Relaxed structures from a DFT study of a C dangling bond (backed by three C) near the interface of SiO2 on diamond(111)

They can include metastable forms and reference structures, such as a clean host or a free molecule. Learned potentials proposed many of the starting structures, and made any amorphous part.

A periodic cell (C400H7O132Si48, net moment 1 μB), relaxed in HSE06:
587
Lattice="11.3272 10.8996 0 -8.8101 10.8996 0 0.5318 0.5294 20.6019" pbc="T T T"
C -1.108 2.307 0.746
C 1.39 2.316 0.727
C -2.375 4.477 0.711
C 2.638 4.502 0.744
C -3.649 6.677 0.727
C 1.374 6.658 0.7
C 3.896 6.686 0.743
C 6.42 6.677 0.727
C -2.394 8.833 0.723
C 0.127 8.837 0.692
C 7.674 8.833 0.723
C 2.659 8.854 0.702
C -8.674 11.028 0.712
C -6.146 11.026 0.729
C -3.642 11.01 0.679
C -1.123 11.022 0.704
C 1.395 11.028 0.712
C 3.922 11.026 0.73
C 6.426 11.009 0.679
C 8.945 11.021 0.703
C -4.9 13.211 0.694
C -2.382 13.204 0.698
C 0.153 13.207 0.744
C 2.646 13.216 0.724
C 5.166 13.212 0.693
C 7.685 13.203 0.699
C -3.645 15.396 0.713
C -1.115 15.379 0.707
C 3.895 15.404 0.741
C 6.422 15.396 0.713
C 0.118 17.54 0.75
C 2.634 17.556 0.697
C 5.154 17.586 0.743
C 1.386 19.734 0.691
C 3.917 19.753 0.702
C 0.131 4.483 0.772
C -1.139 6.642 0.752
C -4.904 8.845 0.754
C 5.165 8.845 0.755
C 1.39 15.384 0.876
C 0.139 1.579 1.236
C 3.909 3.766 1.228
C -2.395 5.93 1.231
C 2.638 5.949 1.23
C -6.161 8.13 1.247
C -3.651 8.121 1.247
C -1.133 8.111 1.232
C 1.392 8.119 1.202
C 3.908 8.13 1.247
C 6.418 8.121 1.247
C -7.416 10.301 1.245
C -4.896 10.294 1.233
C -2.385 10.295 1.233
C 0.133 10.294 1.205
C 2.653 10.301 1.246
C 5.173 10.294 1.233
C 7.684 10.294 1.233
C 10.202 10.293 1.203
C -6.156 12.481 1.228
C -3.642 12.475 1.185
C -1.122 12.475 1.23
C 1.398 12.479 1.237
C 3.911 12.482 1.229
C 6.425 12.474 1.185
C 8.946 12.474 1.229
C -2.385 14.66 1.217
C 5.166 14.666 1.228
C 7.681 14.659 1.217
C -1.136 16.83 1.231
C 3.896 16.849 1.23
C 0.126 19.01 1.232
C 2.65 19.017 1.201
C -1.119 3.761 1.262
C 1.384 3.766 1.265
C 0.128 5.928 1.261
C 5.162 5.946 1.255
C 0.14 14.661 1.255
C 2.642 14.666 1.259
C 1.387 16.828 1.254
C 6.42 16.846 1.255
C -3.643 12.477 2.748
C 6.425 12.477 2.748
C 0.137 1.578 2.773
C -1.13 3.758 2.785
C 1.392 3.758 2.789
C -2.392 5.933 2.772
C 0.133 5.941 2.785
C 2.642 5.945 2.772
C 5.164 5.94 2.781
C -6.166 8.124 2.778
C -3.642 8.118 2.777
C -1.127 8.118 2.77
C 1.391 8.119 2.757
C 3.902 8.124 2.778
C 6.426 8.118 2.778
C -7.417 10.3 2.775
C -4.896 10.305 2.77
C -2.385 10.299 2.768
C 0.133 10.294 2.755
C 2.651 10.3 2.775
C 5.172 10.305 2.77
C 7.683 10.298 2.768
C 10.201 10.293 2.755
C -6.157 12.482 2.769
C -1.127 12.475 2.766
C 1.396 12.477 2.773
C 3.911 12.482 2.77
C 8.942 12.475 2.765
C -4.901 14.66 2.768
C -2.387 14.658 2.764
C 0.126 14.656 2.793
C 2.654 14.656 2.796
C 5.168 14.66 2.768
C 7.682 14.658 2.764
C -1.133 16.832 2.772
C 1.392 16.844 2.792
C 3.9 16.845 2.772
C 6.422 16.84 2.781
C 0.132 19.018 2.77
C 2.65 19.019 2.757
C 0.132 3.03 3.293
C 2.652 3.033 3.289
C -3.647 5.21 3.285
C -1.129 5.212 3.29
C 1.391 5.214 3.295
C 3.904 5.214 3.283
C -4.905 7.395 3.288
C -2.386 7.39 3.283
C 0.134 7.394 3.282
C 2.646 7.396 3.283
C 5.164 7.395 3.288
C -6.158 9.576 3.286
C -3.642 9.574 3.284
C -1.125 9.571 3.277
C 1.39 9.571 3.274
C 3.91 9.576 3.286
C 6.426 9.574 3.284
C 8.944 9.571 3.277
C 0.133 11.748 3.275
C 10.201 11.748 3.274
C -7.416 11.754 3.284
C -4.898 11.755 3.278
C -2.386 11.752 3.274
C 2.652 11.754 3.285
C 5.17 11.755 3.278
C 7.683 11.752 3.274
C -3.644 13.93 3.273
C -1.131 13.928 3.285
C 1.391 13.929 3.295
C 3.912 13.932 3.291
C 6.425 13.93 3.273
C 8.939 13.929 3.283
C -2.389 16.109 3.285
C 0.129 16.112 3.292
C 2.65 16.114 3.296
C 5.162 16.114 3.283
C -1.128 18.29 3.284
C 1.392 18.296 3.284
C 3.905 18.295 3.283
C 2.649 20.471 3.274
C 0.131 3.03 4.824
C 2.652 3.033 4.825
C -3.646 5.211 4.819
C -1.128 5.213 4.821
C 1.392 5.214 4.826
C 3.905 5.212 4.819
C -4.903 7.393 4.82
C -2.384 7.392 4.818
C 0.135 7.395 4.819
C 2.647 7.394 4.819
C 5.165 7.393 4.82
C -6.159 9.576 4.82
C -3.642 9.575 4.817
C -1.124 9.573 4.816
C 1.39 9.572 4.813
C 3.909 9.575 4.82
C 6.427 9.574 4.818
C 8.944 9.573 4.816
C 0.131 11.749 4.814
C 10.2 11.749 4.813
C -7.418 11.753 4.819
C -4.9 11.756 4.818
C -2.387 11.752 4.814
C 2.651 11.753 4.819
C 5.169 11.756 4.819
C 7.682 11.752 4.814
C -3.645 13.929 4.817
C -1.131 13.929 4.82
C 1.39 13.929 4.826
C 3.911 13.932 4.827
C 6.424 13.929 4.817
C 8.939 13.929 4.818
C -2.387 16.11 4.819
C 0.13 16.113 4.822
C 2.651 16.114 4.827
C 5.164 16.112 4.819
C -1.125 18.291 4.818
C 1.393 18.295 4.821
C 3.906 18.294 4.819
C 2.649 20.471 4.813
C -1.129 2.301 5.329
C 1.392 2.305 5.334
C -2.387 4.485 5.328
C 0.133 4.486 5.331
C 2.651 4.487 5.337
C -3.644 6.666 5.329
C -1.125 6.666 5.329
C 1.393 6.668 5.335
C 3.906 6.664 5.33
C 6.424 6.667 5.329
C -4.9 8.847 5.329
C -2.383 8.848 5.327
C 0.135 8.846 5.33
C 2.648 8.847 5.327
C 5.169 8.847 5.329
C 7.686 8.848 5.327
C -6.159 11.029 5.331
C -3.642 11.028 5.329
C -1.127 11.025 5.328
C 1.39 11.025 5.326
C 3.909 11.029 5.331
C 6.427 11.028 5.329
C 8.941 11.025 5.328
C -4.902 13.206 5.337
C -2.387 13.202 5.331
C 0.129 13.2 5.33
C 2.65 13.204 5.335
C 5.167 13.206 5.338
C 7.682 13.203 5.33
C -3.647 15.383 5.329
C -1.129 15.384 5.329
C 1.391 15.385 5.332
C 3.91 15.387 5.338
C 6.422 15.383 5.329
C 0.133 17.566 5.33
C 2.652 17.568 5.336
C 5.165 17.564 5.331
C 1.394 19.746 5.331
C 3.907 19.747 5.327
C 2.649 21.925 5.325
C -1.13 2.301 6.865
C 1.39 2.305 6.87
C -2.386 4.485 6.858
C 0.133 4.486 6.861
C 2.651 4.488 6.875
C -3.641 6.668 6.863
C -1.124 6.665 6.862
C 1.394 6.667 6.871
C 3.908 6.664 6.867
C 6.428 6.668 6.863
C -4.899 8.848 6.86
C -2.381 8.849 6.861
C 0.137 8.845 6.867
C 2.649 8.847 6.861
C 5.17 8.848 6.861
C 7.687 8.849 6.862
C -6.161 11.029 6.867
C -3.643 11.028 6.866
C -1.128 11.024 6.869
C 1.39 11.025 6.862
C 3.908 11.028 6.867
C 6.426 11.028 6.866
C 8.941 11.024 6.869
C -4.905 13.207 6.879
C -2.388 13.202 6.87
C 0.129 13.2 6.866
C 2.649 13.204 6.871
C 5.164 13.207 6.88
C 7.681 13.202 6.869
C -3.646 15.384 6.867
C -1.128 15.385 6.859
C 1.391 15.386 6.862
C 3.909 15.387 6.876
C 6.423 15.384 6.867
C 0.134 17.565 6.862
C 2.653 17.567 6.872
C 5.167 17.564 6.867
C 1.396 19.745 6.868
C 3.908 19.746 6.861
C 2.649 21.924 6.861
C 0.131 1.575 7.378
C -1.128 3.756 7.364
C 1.391 3.76 7.375
C -2.387 5.94 7.372
C 0.137 5.94 7.375
C 2.65 5.941 7.391
C 5.17 5.936 7.376
C -6.161 8.119 7.365
C -3.634 8.126 7.374
C -1.123 8.118 7.369
C 1.398 8.117 7.388
C 3.907 8.119 7.365
C 6.434 8.126 7.374
C -7.422 10.301 7.372
C -4.899 10.301 7.372
C -2.387 10.301 7.382
C 0.134 10.297 7.378
C 2.647 10.301 7.372
C 5.17 10.301 7.372
C 7.682 10.301 7.382
C 10.202 10.297 7.378
C -6.166 12.48 7.391
C -3.646 12.478 7.386
C -1.131 12.473 7.387
C 1.389 12.475 7.379
C 3.903 12.48 7.392
C 6.423 12.478 7.386
C 8.938 12.474 7.387
C -4.905 14.661 7.394
C -2.386 14.658 7.37
C 0.131 14.656 7.364
C 2.65 14.66 7.376
C 5.164 14.661 7.394
C 7.683 14.658 7.37
C -1.128 16.84 7.372
C 1.396 16.839 7.375
C 3.909 16.841 7.392
C 6.429 16.836 7.376
C 0.136 19.018 7.369
C 2.656 19.017 7.388
C 0.127 1.577 8.917
C -1.127 3.764 8.886
C 1.387 3.761 8.905
C -2.377 5.935 8.906
C 0.13 5.934 8.908
C 2.649 5.942 8.943
C 5.177 5.941 8.913
C -6.155 8.13 8.886
C -3.63 8.126 8.912
C -1.121 8.115 8.896
C 1.401 8.114 8.94
C 3.913 8.13 8.886
C 6.438 8.126 8.912
C -7.414 10.294 8.904
C -4.91 10.297 8.9
C -2.387 10.3 8.928
C 0.132 10.295 8.914
C 2.655 10.294 8.904
C 5.159 10.297 8.901
C 7.681 10.3 8.928
C 10.201 10.295 8.914
C -6.17 12.479 8.94
C -3.651 12.479 8.927
C -1.13 12.475 8.937
C 1.386 12.477 8.918
C 3.899 12.479 8.941
C 6.418 12.479 8.927
C 8.938 12.476 8.936
C -4.905 14.662 8.945
C -2.384 14.659 8.898
C 0.131 14.664 8.887
C 2.646 14.66 8.905
C 5.163 14.662 8.946
C 7.685 14.659 8.898
C -1.118 16.835 8.907
C 1.389 16.834 8.908
C 3.908 16.842 8.944
C 6.436 16.84 8.913
C 0.137 19.014 8.896
C 2.659 19.014 8.94
C 0.117 3.034 9.405
C -3.629 5.215 9.43
C -1.125 5.209 9.389
C 1.38 5.214 9.442
C 3.914 5.219 9.447
C -4.884 7.412 9.381
C -2.377 7.382 9.427
C 0.14 7.379 9.428
C 5.185 7.412 9.381
C -6.159 9.572 9.387
C -3.653 9.576 9.442
C -1.126 9.571 9.419
C 1.4 9.564 9.431
C 3.91 9.572 9.387
C 6.416 9.576 9.442
C 8.943 9.571 9.419
C -7.424 11.743 9.445
C -4.92 11.748 9.43
C 0.126 11.749 9.437
C 2.644 11.742 9.445
C 5.149 11.748 9.43
C 10.195 11.749 9.437
C -3.647 13.932 9.434
C -1.113 13.935 9.412
C 1.375 13.934 9.406
C 6.422 13.932 9.435
C 8.955 13.935 9.412
C -2.37 16.114 9.431
C 0.134 16.108 9.389
C 2.639 16.114 9.442
C 5.173 16.119 9.448
C -1.118 18.282 9.427
C 1.398 18.279 9.428
C 2.658 20.464 9.431
C 2.64 3.035 9.457
C 2.67 7.402 9.453
C -2.393 11.753 9.457
C 7.676 11.753 9.457
C 3.899 13.935 9.457
C 3.928 18.302 9.454
H -1.126 5.2 10.473
H -6.159 9.565 10.47
H 3.91 9.565 10.47
H 0.132 16.1 10.473
O 0.063 3.053 10.798
O -2.355 7.337 10.836
O 0.142 7.332 10.831
O -4.837 7.477 10.754
O 5.231 7.476 10.754
O 1.436 9.537 10.838
O -1.123 9.571 10.821
O 8.945 9.572 10.821
O -4.981 11.725 10.826
O 0.109 11.742 10.836
O 5.088 11.725 10.826
O 10.178 11.742 10.836
O -3.647 13.929 10.84
O 6.422 13.929 10.84
O -1.063 13.956 10.806
O 1.322 13.953 10.798
O 9.006 13.956 10.806
O -1.097 18.237 10.836
O 1.4 18.233 10.832
O 2.695 20.437 10.838
O 2.622 3.043 10.868
O -3.58 5.21 10.851
O 1.325 5.221 10.857
O 3.936 5.238 10.862
O 2.724 7.455 10.876
O -3.7 9.578 10.862
O 6.369 9.578 10.862
O -7.417 11.706 10.863
O 2.652 11.706 10.864
O -2.412 11.754 10.875
O 7.657 11.754 10.875
O 3.881 13.942 10.868
O -2.322 16.109 10.852
O 2.584 16.12 10.857
O 5.194 16.138 10.863
O 3.983 18.355 10.877
Si 1.32 3.742 11.506
Si 4.036 6.727 11.478
Si -1.1 8.11 11.48
Si 1.352 10.995 11.516
Si -3.713 11.051 11.534
Si 6.356 11.051 11.534
Si -2.345 14.617 11.479
Si 2.579 14.642 11.506
Si 7.724 14.617 11.479
Si 5.295 17.627 11.478
Si 0.158 19.01 11.48
Si 2.611 21.895 11.515
O 4.473 6.811 13.005
O 5.733 17.712 13.005
O 1.075 3.666 13.077
O -1.037 8.254 13.062
O 1.258 10.918 13.107
O 11.326 10.919 13.107
O -3.873 11.099 13.136
O 6.196 11.099 13.136
O -2.257 14.487 13.06
O 7.813 14.487 13.06
O 2.334 14.565 13.077
O 0.219 19.156 13.062
O -2.888 6.802 14.079
O -1.631 17.702 14.078
Si -4.508 6.564 14.178
Si 5.559 6.563 14.178
Si -1.577 7.715 14.476
Si -2.95 14.519 14.518
Si 7.118 14.519 14.517
Si -0.321 18.616 14.475
Si 0.832 3.335 14.635
O -4.028 13.313 14.642
O 6.041 13.313 14.641
Si 2.092 14.234 14.635
O 5.182 5.067 14.662
Si 1.415 11.15 14.699
Si 11.483 11.15 14.699
Si -3.922 11.683 14.661
Si 6.147 11.684 14.661
O 6.44 15.968 14.66
O 0.736 1.747 14.901
O 1.996 12.646 14.9
O -0.554 3.924 15.231
O -0.317 6.952 15.182
O 0.705 14.822 15.228
O 0.94 17.854 15.181
O 2.111 4.029 15.339
O -4.927 7.615 15.297
O 5.139 7.615 15.296
O 2.531 10.149 15.3
O -2.485 11.44 15.322
O 7.584 11.442 15.323
O 3.372 14.926 15.337
O 3.789 21.049 15.299
O -1.88 8.946 15.494
O 8.185 8.947 15.493
O 0.031 10.855 15.491
O 10.099 10.855 15.491
O -5.075 10.969 15.561
O 4.993 10.969 15.561
O -1.821 14.499 15.658
O 8.247 14.5 15.658
Si -1.449 10.432 16.008
Si 8.618 10.433 16.008
Si -1.724 4.125 16.333
Si -0.464 15.023 16.332
Si -6.323 10.273 16.355
Si 3.746 10.273 16.355
O 3.216 6.259 16.501
O 4.476 17.157 16.499
Si 2.372 4.894 16.672
Si -0.217 6.471 16.735
Si 4.415 7.325 16.689
Si 3.63 15.793 16.67
Si 1.04 17.37 16.733
Si 5.673 18.224 16.688
O -1.645 5.675 16.868
O -0.388 16.575 16.864
O 0.903 5.377 17.146
O -6.096 8.827 17.061
O 3.973 8.827 17.062
O 2.161 16.276 17.135
O -1.636 10.601 17.615
O 8.432 10.601 17.615
O -1.619 3.268 17.693
O 3.087 3.854 17.69
O -4.565 6.676 17.697
O 5.503 6.675 17.697
O 0.191 7.75 17.67
O -6.781 11.133 17.654
O 3.287 11.134 17.655
O -0.357 14.168 17.692
O 4.343 14.755 17.689
O 1.449 18.648 17.67
Si 0.556 7.857 19.246
Si -1.809 10.77 19.207
Si 8.258 10.769 19.207
Si -6.859 10.892 19.242
Si 3.21 10.893 19.242
Si 1.816 18.748 19.245
Si -1.784 3.497 19.263
Si 3.172 3.622 19.268
Si 5.662 6.539 19.278
Si -0.518 14.401 19.262
Si 4.422 14.526 19.268
Si 6.921 17.438 19.278
O 0.668 0.67 19.915
O 1.896 2.889 19.919
O -1.793 4.991 19.895
O 1.861 7.139 19.879
O -3.132 7.259 19.922
O 6.935 7.259 19.923
O -1.891 9.328 19.919
O 0.641 9.345 19.869
O 8.177 9.328 19.92
O 3.24 9.401 19.886
O -5.568 11.549 19.933
O -3.12 11.476 19.859
O -0.581 11.548 19.898
O 4.501 11.549 19.933
O 6.948 11.476 19.859
O 9.487 11.547 19.898
O 1.926 11.57 19.916
O -1.838 13.727 19.894
O 8.225 13.724 19.895
O -4.368 13.759 19.885
O 3.151 13.788 19.919
O 5.695 13.762 19.885
O -3.121 15.949 19.896
O -0.533 15.894 19.894
O 6.948 15.949 19.896
O 3.121 18.036 19.879
O 1.9 20.24 19.868
O 4.499 20.3 19.886
O -0.511 2.848 19.963
O 3.123 5.071 19.952
O -0.639 7.1 19.971
O 4.416 7.277 19.953
O 0.751 13.748 19.963
O 4.38 15.973 19.952
O 0.618 17.997 19.971
O 5.675 18.177 19.954
H 0.664 5.01 20.29
H -4.372 9.371 20.272
H 5.697 9.371 20.272
